crystal & symmetry & system & theory & calculated band gap [eV] \\
\hline
Ba$_2$LaNbO$_6$ & C2/m, monoclinic & ε_[100] = -1%, uniaxial & PBEsol & 3.10 \\